Calculated properties

m-phase ZrO2 (P21/c) containing germanium at 3.12% and cerium at 3.12% of all cations (stress-free, one quasi-random Zr30GeCeO64 cell) was studied in PBEsol (remark: not checked against measurements), where its mean optical dielectric constant equals 5.35.
monoclinic (P21/c) Hf0.25Zr0.75O2 with Al on 12.5% of the cation sites and compensating vacancies on 3.12% of the O sites (stress-free, one quasi-random Zr21Hf7Al4O62 cell) was studied in r2SCAN+rVV10 (remark: not checked against measurements), where its mean optical dielectric constant equals 4.64.
polar orthorhombic (Pca21) HfO2 with Mg on 6.25% of the cation sites and W on 6.25% of the cation sites (stress-free, one quasi-random Hf28Mg2W2O64 cell) was studied in PBEsol (remark: not checked against measurements), where its mean optical dielectric constant equals 5.24.
Within r2SCAN, polar o-Hf0.5Zr0.5O2 co-doped with cation-site Sc (6.25%) and anion-site H (3.12%) (stress-free, one quasi-random Hf15Zr15Sc2O62H2 cell) (remark: not checked against measurements) is found to have a mean optical dielectric constant of 4.88.
Within HSE06, Ba/W co-substituted Pca2₁ HfO2 (Ba on 6.25% of cation sites, W on 6.25% of cation sites) (stress-free, one quasi-random Hf28Ba2W2O64 cell) (remark: not checked against measurements) is found to have a mean optical dielectric constant of 4.45.
m-phase Hf0.5Zr0.5O2 (P21/c) containing scandium at 9.38% and vanadium at 9.38% of all cations (stress-free, one quasi-random Hf13Zr13Sc3V3O64 cell) was studied in r2SCAN (remark: not checked against measurements), where its mean optical dielectric constant equals 4.98.
Tb-substituted polar orthorhombic ZrO2 with Tb on 12.5% of cation sites and 3.12% of the O sites vacant to compensate it (stress-free, one quasi-random Zr28Tb4O62 cell) was studied in HSE06 (remark: not checked against measurements; a more distorted form of the stress-free polar phase is lower), where its mean optical dielectric constant equals 4.52.
Within r2SCAN, sodium-doped tetragonal ZrO2 (space group P42/nmc) with Na on 6.25% of its cation sites and compensating vacancies on 4.69% of its O sites (stress-free, one quasi-random Zr30Na2O61 cell) (remark: not checked against measurements; the tetragonal cell is distorted, and is tetragonal only on average) is found to have a mean optical dielectric constant of 4.87.
polar orthorhombic (Pca21) HfO2 with La on 6.25% of the cation sites and compensating vacancies on 1.56% of the O sites, with the dopants filling adjacent cation planes in turn, normal to the polar phase's b axis (stress-free, Hf30La2O63 cell) was studied in PBEsol (remark: not checked against measurements), where its mean optical dielectric constant equals 5.11.
t-phase Hf0.5Zr0.5O2 (space group P42/nmc) with 6.25 cation% Ge and 6.25 cation% Ce (stress-free, one quasi-random Hf14Zr14Ge2Ce2O64 cell) was studied in r2SCAN+rVV10 (remark: not checked against measurements), where its mean optical dielectric constant equals 5.06.
m-phase HfO2 (P21/c) containing scandium at 3.12% and phosphorus at 3.12% of all cations (stress-free, one quasi-random Hf30ScPO64 cell) was studied in PBEsol (remark: not checked against measurements), where its mean optical dielectric constant equals 4.84.
Within r2SCAN+rVV10, Y-substituted polar orthorhombic Hf0.25Zr0.75O2 with Y on 6.25% of cation sites and 1.56% of the O sites vacant to compensate it (stress-free, one quasi-random Zr23Hf7Y2O63 cell) (remark: not checked against measurements) is found to have a mean optical dielectric constant of 4.90.
tetragonal (P42/nmc) Hf0.5Zr0.5O2 with Mg on 6.25% of the cation sites and Ta on 12.5% of the cation sites (stress-free, one quasi-random Hf13Zr13Ta4Mg2O64 cell) was studied in r2SCAN+rVV10 (remark: not checked against measurements; the tetragonal cell is distorted, and is tetragonal only on average), where its mean optical dielectric constant equals 4.92.
Within r2SCAN+rVV10, t-phase HfO2 (space group P42/nmc) with 9.38 cation% Y and 9.38 cation% V (stress-free, one quasi-random Hf26Y3V3O64 cell) (remark: not checked against measurements; the tetragonal cell is distorted, and is tetragonal only on average; the cell is held, and may deform if free) is found to have a mean optical dielectric constant of 4.89.
holmium-doped tetragonal Hf0.5Zr0.5O2 (space group P42/nmc) with Ho on 18.8% of its cation sites and compensating vacancies on 4.69% of its O sites (stress-free, one quasi-random Hf13Zr13Ho6O61 cell) was studied in r2SCAN+rVV10 (remark: not checked against measurements; the tetragonal cell is distorted, and is tetragonal only on average; nearer to cubic than to tetragonal), where its mean optical dielectric constant equals 4.75.
Within PBEsol, vacancy-compensated Tm-doped HfO2 (monoclinic, P21/c) with 6.25% Tm on cation sites and 1.56% vacancies on O sites (stress-free, one quasi-random Hf30Tm2O63 cell) (remark: not checked against measurements) is found to have a mean optical dielectric constant of 4.89.
Within r2SCAN+rVV10, P21/c-phase Hf0.5Zr0.5O2 with 6.25% of the cation sites taken by Al and 3.12% of the anion sites taken by F (stress-free, one quasi-random Hf15Zr15Al2O62F2 cell) (remark: not checked against measurements) is found to have a mean optical dielectric constant of 4.57.
Within LDA, polar orthorhombic (Pca21) HfO2 with Tb on 6.25% of the cation sites and compensating vacancies on 1.56% of the O sites (stress-free, one quasi-random Hf30Tb2O63 cell) (remark: not checked against measurements) is found to have a mean optical dielectric constant of 5.10.
t-phase HfO2 (space group P42/nmc) with 3.12 cation% Sc and 3.12 cation% V (stress-free, one quasi-random Hf30ScVO64 cell) was studied in HSE06 (remark: not checked against measurements; the tetragonal cell is distorted, and is tetragonal only on average; the cell is held, and may deform if free), where its mean optical dielectric constant equals 4.44.
Within HSE06, Tb-substituted polar orthorhombic ZrO2 with Tb on 18.8% of cation sites and 4.69% of the O sites vacant to compensate it (stress-free, one quasi-random Zr26Tb6O61 cell) (remark: not checked against measurements; the polar phase is strongly distorted; a more distorted form of the stress-free polar phase is lower) is found to have a mean optical dielectric constant of 4.49.
t-phase HfO2 (space group P42/nmc) with 12.5 cation% La and 6.25 cation% Mo (stress-free, one quasi-random Hf26La4Mo2O64 cell) was studied in r2SCAN+rVV10 (remark: not checked against measurements; the tetragonal cell is distorted, and is tetragonal only on average), where its mean optical dielectric constant equals 4.81.
Sr/Ta co-substituted Pca2₁ ZrO2 (Sr on 6.25% of cation sites, Ta on 12.5% of cation sites) (stress-free, one quasi-random Zr26Ta4Sr2O64 cell) was studied in r2SCAN+rVV10 (remark: not checked against measurements), where its mean optical dielectric constant equals 5.05.
vacancy-compensated P21/c ZrO2 with 6.25 cation% Al and 1.56% of the O sites empty (dopants filling adjacent cation layers in sequence, layer normal along c of the polar phase) (stress-free, Zr30Al2O63 cell) was studied in PBEsol (remark: not checked against measurements), where its mean optical dielectric constant equals 5.16.
Within PBEsol, vacancy-compensated Gd-doped Hf0.25Zr0.75O2 (monoclinic, P21/c) with 6.25% Gd on cation sites and 1.56% vacancies on O sites (stress-free, one quasi-random Zr23Hf7Gd2O63 cell) (remark: not checked against measurements) is found to have a mean optical dielectric constant of 5.13.
vacancy-compensated Tm-doped ZrO2 (monoclinic, P21/c) with 6.25% Tm on cation sites and 1.56% vacancies on O sites (stress-free, one quasi-random Zr30Tm2O63 cell) was studied in r2SCAN (remark: not checked against measurements), where its mean optical dielectric constant equals 4.77.
t-phase ZrO2 (space group P42/nmc) with 6.25 cation% Y and 3.12 cation% W (stress-free, one quasi-random Zr29Y2WO64 cell) was studied in r2SCAN+rVV10 (remark: not checked against measurements), where its mean optical dielectric constant equals 5.07.
t-phase HfO2 (space group P42/nmc) with 6.25 cation% Sc and 6.25 cation% P (stress-free, one quasi-random Hf28Sc2P2O64 cell) was studied in PBEsol (remark: not checked against measurements; the tetragonal cell is distorted, and is tetragonal only on average; the cell is held, and may deform if free), where its mean optical dielectric constant equals 4.99.
polar orthorhombic (Pca21) ZrO2 with Al on 3.12% of the cation sites and Cl on 1.56% of the anion sites (stress-free, one quasi-random Zr31AlO63Cl cell) was studied in LDA (remark: not checked against measurements), where its mean optical dielectric constant equals 5.46.
Within PBEsol, polar o-Hf0.5Zr0.5O2 co-doped with cation-site Sc (6.25%) and anion-site Cl (3.12%) (stress-free, one quasi-random Hf15Zr15Sc2O62Cl2 cell) (remark: not checked against measurements) is found to have a mean optical dielectric constant of 5.37.
t-phase ZrO2 (space group P42/nmc) with 12.5 cation% La and 6.25 cation% Mo (stress-free, one quasi-random Zr26La4Mo2O64 cell) was studied in r2SCAN+rVV10 (remark: not checked against measurements; the tetragonal cell is distorted, and is tetragonal only on average), where its mean optical dielectric constant equals 5.10.
Within r2SCAN, monoclinic (P21/c) ZrO2 with C on 3.12% of the anion sites and compensating vacancies on 3.12% of the O sites (stress-free, Zr32C2O60 cell) (remark: not checked against measurements) is found to have a mean optical dielectric constant of 5.09.
magnesium-doped tetragonal HfO2 (space group P42/nmc) with Mg on 6.25% of its cation sites and compensating vacancies on 3.12% of its O sites (clamped to the polar phase's (001) plane at -2% biaxial strain, in its own lowest orientation, one quasi-random Hf30Mg2O62 cell) was studied in PBEsol (remark: not checked against measurements; the tetragonal cell is distorted, and is tetragonal only on average), where its mean optical dielectric constant equals 5.01.